DFT results

CaMg2Bi2 (P-3m1), (0001) surface, 7.6 Å film
functional: PBE0@PBE
E_vac − E_VBM: 4.5 eV

CdInAlO4 (R3m)
functional: GGA-PBE
remark: doubtful
static k value: 11

Pb5SSe2Te2 (R3m)
functional: MACE-MPA-0 (machine-learned potential)
shear modulus (VRH average): 21.45 GPa
VRH-averaged elastic modulus E: 55.01 GPa
elastic constant C11: 68.88 GPa
elastic constant C12: 24.52 GPa
elastic constant C13: 32.81 GPa
elastic constant C33: 60.58 GPa

(0 1 0)-oriented gamma-YPS surface, 5.4 Å thick film
functional: rev-vdW-DF2
E_vac − E_VBM: 6.3 eV

ordered Hf0.5Ti0.5N (Pmmn, no. 59), neutral Hf antisite on the Ti site, periodic cell with 32 atoms
functional: r²SCAN
average outward displacement of the defect's nearest neighbors: 0.015 Å
maximum host-atom displacement: 0.042 Å

Li2PbGeS4 (I-42m), (100) surface, 13.0 Å film
functional: r²SCAN
E_surf: 0.5 J m⁻²

(0 1 0)-oriented ZrNb2 surface (Fmmm, no. 69), 4.9 Å thick film
functional: PET-OMAD-S (machine-learned potential)
E_surf: 1.8 J m⁻²

(1 0 0)-oriented Ni3Fe surface (Pmmn, no. 59), 8.1 Å thick film
functional: GGA-PBE
workfunction: 5.0 eV

MoWSe4 (P-3m1), Sb substituting for Se (site 2 of 4), 1 in 24
functional: DFT-LDA
remark: doubtful: it includes the strain energy of another functional's geometry
substitution energy: 2.3 eV

Ti2NbCN2 (Imm2, no. 44), substitutional P impurity at the N site (site 2 of 2), 10% P substitution
functional: r²SCAN
unit cell dimension a: 3.099 Å
b: 4.377 Å
unit cell dimension c: 9.346 Å
average distance from the dopant site to its 6 nearest neighbors: 2.355 Å
ΔV/V (per-atom volumes): 3.918 %

ScNbInC (P6_3mc, no. 186), neutral vacancy on the Nb sublattice, periodic cell with 32 atoms
functional: DFT-LDA
N(E) within ~0.4 eV of EF: 0.570 states/eV per atom

(0 0 1)-oriented monoclinic zirconium(IV) oxide surface, 10.4 Å thick film
functional: LAK
CBM depth below vacuum: 3.5 eV
experimental value: ZrO2 (phase not stated): electron affinity 2.4 eV